Calculated properties

The reaction [C4H10O2Si]H* + MoO2Cl2 → [C4H10O2Si]MoO2Cl* + HCl at a full inhibitor layer of butyltrihydroxysilane (bound by Si(nBu)(OH)3 + H* → SiC4H11O2* + H2O; 2.8 per nm²) on amorphous SiO2 surface bearing 4.1 OH groups per nm² (1.45 nm² cell, gas at 10 Pa) was studied in transition-state theory on ωB97M-V//r2SCAN+rVV10 (remark: not checked against measurements; one patch of a glass that a learned potential made; the slab has a lower form; with estimated vibrations), where its activation energy for reaction out of the adsorbed state from the Arrhenius equation at 400 °C equals 0.82 eV, its base-10 logarithm of the unimolecular rate constant from the adsorbed state in s⁻¹ at 400 °C equals 7.1, its log10 of the reverse rate constant in s⁻¹ at 400 °C equals 11.3 and its log10 of the reaction probability at 400 °C equals -3.1.
Within transition-state theory on rev-vdW-DF2//r2SCAN+rVV10, the reaction W(CO)6 → W(CO)5* + CO on amorphous Si3N4 with 4.3 NH2 and 4.3 NH per nm² (1.16 nm² cell, gas at 10 Pa) (remark: this method missed its lab check on sticking probabilities; its edge-sharing tetrahedra may be unusually reactive; one patch of a glass that a learned potential made; the slab has a lower form; with estimated vibrations) is found to have an activation energy for reaction out of the adsorbed state from the Arrhenius equation at 250 °C of 1.25 eV, a base-10 logarithm of the unimolecular rate constant from the adsorbed state in s⁻¹ at 250 °C of 0.3, a log10 of the reverse rate constant in s⁻¹ at 250 °C of 3.2 and a log10 of the reaction probability at 250 °C of -13.2.